Calculated properties

zincblende gallium phosphide (F-43m), diffusion of the As(P)-V(P) complex, path: the lowest for long-range travel, charge +1
functional: r²SCAN
remark: a rival form or path lies close; not checked against measurements
migration barrier at a hydrostatic volumetric strain of -1.5%: 2.894 eV
migration barrier at a hydrostatic volumetric strain of +1.5%: 2.814 eV
Em at -2% biaxial (001) in-plane strain, most favourable orientation: 2.499 eV
Em at +2% biaxial (001) in-plane strain, most favourable orientation: 2.570 eV
activation energy for migration in the most favorable orientation, uniaxially stressed along [110] to -1% strain: 2.792 eV
activation energy for migration in the most favorable orientation, uniaxially stressed along [110] to +1% strain: 2.774 eV

fcc gold, diffusion of the Re(Au)-V(Au) complex, path: the lowest for long-range travel
functional: GGA-PBEsol
remark: this method missed its lab check
migration barrier at a hydrostatic volumetric strain of -1.5%: 1.809 eV
migration barrier at a hydrostatic volumetric strain of +1.5%: 1.660 eV
Em at +2% biaxial (111) in-plane strain, most favourable orientation: 1.712 eV
activation energy for migration in the most favorable orientation, uniaxially stressed along [100] to -1% strain: 1.708 eV
activation energy for migration in the most favorable orientation, uniaxially stressed along [100] to +1% strain: 1.663 eV